Simulation summary

Crystal; Symmetry; System; Theory; Remark; Result; experimental value
MoGeSi (100) surface; Cmmm; 4.6 Å thick film; optB88-vdW; -; vacuum work function 4.45 eV; -
SnGe; R-3m; -; PET-OMat-S (machine-learned potential); -; V/N 30.0 Å^3/atom; -
BaPbSSe (11-20) surface; R3m; 4.5 Å thick film; PBE; -; electron affinity χ 1.93 eV; -
3C-elemental silver; -; neutral Ag vacancy, 27-atom supercell, elemental reference states; PET-OMat-S (machine-learned potential); -; E_form 0.72 eV; Ag (Fm-3m): vacancy formation energy = 1.1 eV (monovacancy)
YScSi2O7; C2; -; PBEsol; -; V/N 12.1 Å^3/atom; -
baddeleyite (zirconium dioxide); -; (001) facet, 7.8 Å thick film; HSE06@PBE; -; electron affinity χ 2.55 eV; ZrO2 (phase not stated): electron affinity = 2.5 eV
Hf5ZrN6; P-6m2; neutral N-site vacancy (site 2 of 3), periodic cell with 48 atoms; PBE; -; "average displacement of first-nearest-neighbor atoms away from the defect site 0.029 Å; displacement d_max of the most displaced host atom 0.059 Å"; -
PtSeTe; P3m1; Rh dopant on a Pt site, 1 of 9 replaced; r2SCAN+D3(BJ); -; electronic density of states near the Fermi level (within about 0.4 eV) 0.253 states/eV per atom; -
Pt3PdSi4; Pm; neutral H interstitial, 32-atom cell; PBEsol; -; electronic density of states near the Fermi level (within about 0.4 eV) 0.264 states/eV per atom; -
Ga3SeS2; C2/m; ultrathin sheet, 1L; SevenNet-l3i5+D3(BJ) (machine-learned potential); -; cleavage energy E_cl 0.30 J m-2; -
ordered InP0.5Sb0.5; Cm; -; PET-MAD-S 1.6 (machine-learned potential); -; "Hill-averaged shear modulus G_H 24.98 GPa; Young's modulus (Voigt–Reuss–Hill average) 64.68 GPa; Hill-averaged Poisson ratio 0.295; Vickers hardness predicted by an empirical model 3.771 GPa; polycrystalline P-wave velocity 4.026 km/s; S-wave velocity of the polycrystalline material 2.171 km/s"; -
Al6As5P; Cm; (010) surface, 6.0 Å film; r2SCAN; -; ionization potential (IP) 5.70 eV; -
Hf2ZrS4TeSe; Cm; -; PBE+D3(BJ); doubtful; "average electronic part of the relative permittivity 12.15; long-wavelength refractive index n_∞ averaged over polarisation directions 3.486"; -
LaTeF (100) surface; P4/nmm; 8.5 Å thick film; HSE06; -; calculated bandgap energy 2.30 eV; -
NbWS2Se2; P-6m2; neutral S antisite on the Se site, periodic cell with 24 atoms; rev-vdW-DF2; -; electronic density of states near the Fermi level (within about 0.4 eV) 0.391 states/eV per atom; -
MnGa4; Im-3m; neutral Mn-site vacancy, periodic cell with 30 atoms; SCAN; -; "electronic density of states near the Fermi level (within about 0.4 eV) 0.398 states/eV per atom; spin polarization near the Fermi level 1.31 %; net spin magnetisation per cell 3.441 μ_B; largest atomic spin magnetic moment 2.221 μ_B"; -